{"formula": "monoclinic InScPt₂Te₅", "sg": "#6", "case": "non-spin-polarized", "xc": "r2SCAN+rVV10", "theoretical density [g/cc]": 8.13, "E_coh per atom [eV/atom]": 4.10, "DOS at E_F [per eV per atom]": 0.361}
{"formula": "hexagonal IrGe", "sg": "#194", "xc": "DFT (r2SCAN)", "theoretical density [g/cc]": 13.60, "E_coh per atom [eV/atom]": 5.78, "DOS at E_F [per eV per atom]": 0.341}
{"formula": "hexagonal Ni₃WP₄", "sg": "#187", "xc": "r2SCAN+rVV10", "theoretical density [g/cc]": 7.82, "E_coh per atom [eV/atom]": 5.09, "DOS at E_F [per eV per atom]": 0.367}
{"formula": "trigonal ordered InTe₀.₅S₂.₅", "sg": "#156", "xc": "r2SCAN+rVV10", "theoretical density [g/cc]": 4.41, "decomposition energy (negative if stable) [meV per atom]": 55, "E_coh per atom [eV/atom]": 3.33}
{"formula": "tetragonal Ge₂S₅", "sg": "#114", "case": "non-spin-polarized", "xc": "r2SCAN+rVV10", "theoretical density [g/cc]": 2.88, "E_coh per atom [eV/atom]": 3.64}
{"formula": "trigonal Bi₂VLu", "sg": "#164", "xc": "r2SCAN+rVV10", "theoretical density [g/cc]": 9.96, "decomposition energy (negative if stable) [meV per atom]": 46, "E_coh per atom [eV/atom]": 4.09, "DOS at E_F [per eV per atom]": 0.41}
{"formula": "monoclinic SnBa₂O₃", "sg": "#14", "xc": "DFT (r2SCAN)", "theoretical density [g/cc]": 5.89, "decomposition energy (negative if stable) [meV per atom]": -1, "E_coh per atom [eV/atom]": 5.09}
{"formula": "orthorhombic InPd₃As₃", "sg": "#36", "xc": "r2SCAN+rVV10", "theoretical density [g/cc]": 8.56, "decomposition energy (negative if stable) [meV per atom]": 72, "E_coh per atom [eV/atom]": 3.97, "DOS at E_F [per eV per atom]": 0.29}
{"formula": "triclinic IrBi₈O₁₅", "sg": "#1", "xc": "DFT (r2SCAN)", "theoretical density [g/cc]": 9.06, "decomposition energy (negative if stable) [meV per atom]": 82, "E_coh per atom [eV/atom]": 3.96}
{"formula": "monoclinic InRhO₄H₂", "sg": "#6", "xc": "r2SCAN+rVV10", "theoretical density [g/cc]": 6.52, "decomposition energy (negative if stable) [meV per atom]": 36, "E_coh per atom [eV/atom]": 4.38}
{"formula": "orthorhombic Ni₂ZnGeO₅", "sg": "#74", "xc": "r2SCAN+U", "theoretical density [g/cc]": 6.19, "decomposition energy (negative if stable) [meV per atom]": 39}
{"formula": "hexagonal CuIrSi₂", "sg": "#187", "xc": "DFT (r2SCAN)", "theoretical density [g/cc]": 8.82, "decomposition energy (negative if stable) [meV per atom]": 177, "E_coh per atom [eV/atom]": 5.38, "DOS at E_F [per eV per atom]": 0.37}
{"formula": "monoclinic CoNiNa₂O₄", "sg": "#15", "xc": "DFT (r2SCAN)", "theoretical density [g/cc]": 5.05, "decomposition energy (negative if stable) [meV per atom]": 36, "E_coh per atom [eV/atom]": 4.32}
{"formula": "ZrMo2N4", "sg": "Pbcm", "xc": "DFT (r2SCAN)", "theoretical density [g/cc]": 7.11, "decomposition energy (negative if stable) [meV per atom]": -152, "E_coh per atom [eV/atom]": 6.29}
{"formula": "orthorhombic AlIn₄Fe₆MnO₁₈", "sg": "#38", "xc": "r2SCAN+U+rVV10", "theoretical density [g/cc]": 5.77, "decomposition energy (negative if stable) [meV per atom]": 44}
{"formula": "monoclinic WZn₂O₅", "sg": "#15", "xc": "DFT (r2SCAN)", "theoretical density [g/cc]": 6.79, "decomposition energy (negative if stable) [meV per atom]": 28, "E_coh per atom [eV/atom]": 5.13}
{"formula": "Zr2AlSb2", "sg": "P21", "xc": "r2SCAN+rVV10", "theoretical density [g/cc]": 6.78, "decomposition energy (negative if stable) [meV per atom]": 175, "E_coh per atom [eV/atom]": 4.81, "DOS at E_F [per eV per atom]": 0.48}
{"formula": "hexagonal PdMn₃", "sg": "#194", "xc": "DFT (r2SCAN)", "theoretical density [g/cc]": 7.67, "decomposition energy (negative if stable) [meV per atom]": 19, "E_coh per atom [eV/atom]": 3.70, "DOS at E_F [per eV per atom]": 0.52}
{"formula": "triclinic Cs₂Se₂O₇", "sg": "#1", "xc": "DFT (r2SCAN)", "theoretical density [g/cc]": 3.77, "E_coh per atom [eV/atom]": 3.60}
{"formula": "hexagonal tungstic oxide", "sg": "#173", "xc": "DFT (r2SCAN)", "theoretical density [g/cc]": 6.46, "decomposition energy (negative if stable) [meV per atom]": 10, "E_coh per atom [eV/atom]": 6.41, "experiment": "WO3 (P21/c): cohesive energy 2439.8 kJ/mol (enthalpy of atomisation at 298.15 K); WO3 (monoclinic, P21/c): density 7.2 g/cm³"}
{"formula": "cubic Al₂Nb₃C", "sg": "#213", "xc": "DFT (r2SCAN)", "theoretical density [g/cc]": 6.41, "decomposition energy (negative if stable) [meV per atom]": -24, "E_coh per atom [eV/atom]": 6.24, "DOS at E_F [per eV per atom]": 0.29}
{"formula": "monoclinic MnHgS₂", "sg": "#12", "xc": "DFT (r2SCAN)", "theoretical density [g/cc]": 6.09, "decomposition energy (negative if stable) [meV per atom]": 79, "E_coh per atom [eV/atom]": 3.00}
{"formula": "Ni3SiH", "sg": "Pm-3m", "xc": "DFT (r2SCAN)", "theoretical density [g/cc]": 7.72, "decomposition energy (negative if stable) [meV per atom]": 46, "E_coh per atom [eV/atom]": 4.50, "DOS at E_F [per eV per atom]": 0.72}
{"formula": "monoclinic NiAsO₄", "sg": "#14", "xc": "r2SCAN+U", "theoretical density [g/cc]": 5.84, "decomposition energy (negative if stable) [meV per atom]": 96}
{"formula": "orthorhombic ordered Bi₂Te₀.₅S₂.₅", "sg": "#31", "xc": "r2SCAN+rVV10", "theoretical density [g/cc]": 6.91, "decomposition energy (negative if stable) [meV per atom]": 28, "E_coh per atom [eV/atom]": 3.20}
{"formula": "orthorhombic Ga₂InHf", "sg": "#63", "xc": "DFT (r2SCAN)", "theoretical density [g/cc]": 9.19, "decomposition energy (negative if stable) [meV per atom]": 17, "E_coh per atom [eV/atom]": 3.97, "DOS at E_F [per eV per atom]": 0.32}
{"formula": "cubic lithia", "sg": "#225", "xc": "DFT (r2SCAN)", "theoretical density [g/cc]": 2.08, "E_coh per atom [eV/atom]": 3.98, "experiment": "density 2013 kg/m³ (298 K), cohesive energy 3.99 eV per atom (atomization enthalpy at 298 K, from measured heats, thermochemical cycle)"}
{"formula": "monoclinic MoW₂N₅", "sg": "#8", "xc": "DFT (r2SCAN)", "theoretical density [g/cc]": 10.55, "E_coh per atom [eV/atom]": 6.00, "DOS at E_F [per eV per atom]": 0.103}
{"formula": "rhombohedral RhLa₂Se", "sg": "#166", "xc": "DFT (r2SCAN)", "theoretical density [g/cc]": 6.85, "DOS at E_F [per eV per atom]": 0.63}
{"formula": "rhombohedral Y₃N", "sg": "#148", "xc": "DFT (r2SCAN)", "theoretical density [g/cc]": 4.77, "decomposition energy (negative if stable) [meV per atom]": 71, "E_coh per atom [eV/atom]": 5.20, "DOS at E_F [per eV per atom]": 0.35}
{"formula": "trigonal Ag₃SbO₃", "sg": "#147", "xc": "r2SCAN+rVV10", "theoretical density [g/cc]": 7.90, "decomposition energy (negative if stable) [meV per atom]": 31, "E_coh per atom [eV/atom]": 3.80, "DOS at E_F [per eV per atom]": 0.09}
{"formula": "triclinic AlLa₂Se₅", "sg": "#1", "xc": "r2SCAN+rVV10", "theoretical density [g/cc]": 5.47, "decomposition energy (negative if stable) [meV per atom]": 23, "E_coh per atom [eV/atom]": 5.02}